First-principles data

| crystal | system | theory | remark | result |
|---|---|---|---|---|
| loss of one H atom from adsorbed CH3C(CH2)NH2 to the Co/Si-terminated CoSi2(110) surface, leaving CH3C(CH)NH2* and H* | - | r2SCAN+rVV10//rev-vdW-DF2 | the same calculation in rev-vdW-DF2 missed its lab check | Ea from the adsorbed reactant 1.02 eV; ETS − E(gas-phase reactant) -0.88 eV |
| *RhCl(CO)2 → *RhCl(CO) + *CO on Rh(211) (CO precoverage 7.5 nm⁻²) | lateral cell area: 1.07 nm² | optB88-vdW//rev-vdW-DF2 | the same calculation in rev-vdW-DF2 missed its lab check on clean surfaces' barriers; the saddle has no imaginary mode on a rigid slab; the saddle is mainly another motion than the bond's breaking | Ea from the adsorbed reactant 0.09 eV; ΔΔE_TS (covered − clean, each vs. gas phase) 1.06 eV |
| BH3(ads) → BH2(ads) + H(ads) on Mo(321) at a B precoverage of 16.2 nm⁻² | lateral cell area: 1.11 nm² | RPBE//rev-vdW-DF2 | the barrier may be too high, as the path starts above the reactants' lowest state; the surface itself rearranges; the layer rearranges into a higher form than its reference, and a lower one may exist; the search may have missed a lower arrangement of the layer | Ea from the adsorbed reactant 0.67 eV; Ea,rev (from separately adsorbed products) 0.68 eV; ETS − E(gas-phase reactant) -1.52 eV; ΔΔE_TS (covered − clean, each vs. gas phase) 0.72 eV |
| dissociation of adsorbed Zn(C2H5)(dmap) into adsorbed Zn(C2H5) and adsorbed dmap on Ni(111) | dmap: 1-dimethylamino-2-propoxide | RPBE//rev-vdW-DF2 | - | Ea from the adsorbed reactant 0.07 eV; ETS − E(gas-phase reactant) -0.24 eV |
| reaction Al(CH3CH(CH2)CH3)(iPr-amd)* → Al(iPr-amd)* + CH3CH(CH2)CH3* on Al/Cu-terminated θ-CuAl2(101) | iPr-amd: N,N'-diisopropylacetamidinate | r2SCAN+rVV10//rev-vdW-DF2 | the same calculation in rev-vdW-DF2 missed its lab check | Ea from the adsorbed reactant 0.67 eV |
| dissociation of adsorbed COH into adsorbed CO and H on Ir(100) | - | r2SCAN+rVV10//rev-vdW-DF2 | the same calculation in rev-vdW-DF2 missed its lab check | Ea from the adsorbed reactant 0.91 eV |
| loss of one H atom from adsorbed CH3C(CH2)CH3 to the Al/Ru-terminated RuAl(110) surface, leaving CH3C(CH)CH3* and H* | - | rev-vdW-DF2 | this method missed its lab check | Ea from the adsorbed reactant 0.30 eV; ETS − E(gas-phase reactant) -0.98 eV |
| AlI3* → AlI2* + I* on Al/Cu-terminated η2-CuAl(001) (axes b < c < a) | - | r2SCAN+rVV10//rev-vdW-DF2 | the same calculation in rev-vdW-DF2 missed its lab check | Ea from the adsorbed reactant 0.35 eV; ETS − E(gas-phase reactant) -2.26 eV |